intermetallic NbIr3 in Pm-3m; DFT-HSE06; formation energy per atom: -0.79 eV/atom
hafnium iron nickel silicide (HfFeNiSi2) in I-4m2; RPA@r²SCAN (remark: doubtful: it includes the strain energy of another functional's geometry); formation energy per atom: -0.56 eV/atom
Ag6SbPTe6 in R3m; MS2 (remark: doubtful: it includes the strain energy of another functional's geometry); formation energy per atom: 0.02 eV/atom
calcium magnesium tungsten oxide (CaMgW4O10) in Amm2; vdW-DF-cx (remark: doubtful: it includes the strain energy of another functional's geometry); formation energy per atom: -2.06 eV/atom
manganese gold copper nitride (Mn2AuCuN) in P4/mmm; PET-OMat-S (machine-learned potential); formation energy per atom: -0.15 eV/atom
In2Ga2N3As in R3m; PET-OMAD-S (machine-learned potential); formation energy per atom: -0.11 eV/atom
titanium sulfide (TiS2) in C2/m; DFT (LDA) (remark: doubtful: it includes the strain energy of another functional's geometry); formation energy per atom: -1.27 eV/atom; vs experimental value: TiS2 (A (low-temperature solid), P-3m1): formation enthalpy = -407.1 kJ/mol (298 K)
Ti3Cu2Ga3 in P-62m; MS1 (remark: doubtful: it includes the strain energy of another functional's geometry); formation energy per atom: -0.37 eV/atom
intermetallic Zr2Ti2Ag in Cmmm; DFT-PBEsol; formation energy per atom: -0.01 eV/atom
YAgCuIn in F-43m; DFT-HSE06 (remark: doubtful: it includes the strain energy of another functional's geometry); formation energy per atom: -0.40 eV/atom
Nb2SSeTe2 in P3m1, P3m1-ordered, unlike-pair fraction 27%; HSE06+D3(BJ) (remark: doubtful: it includes the strain energy of another functional's geometry); formation energy per atom: -0.78 eV/atom
intermetallic LiZr2Mo in P4/mmm; revTPSS (remark: doubtful: it relaxed to a cell whose proportions differ from the given one's by over 8%); formation energy per atom: 0.12 eV/atom
Ag2CdSnTeS2Se in Cm; SOGGA; formation energy per atom: -0.24 eV/atom
Sn3Si3P8 in Pm; DFT-PBEsol; formation energy per atom: 0.13 eV/atom
molybdenum indium carbide (Mo3InC2) in P63/mmc; AM05 (remark: doubtful: it includes the strain energy of another functional's geometry); formation energy per atom: -0.02 eV/atom
Hf4TiSSe9 in Cm; rev-vdW-DF2; formation energy per atom: -1.33 eV/atom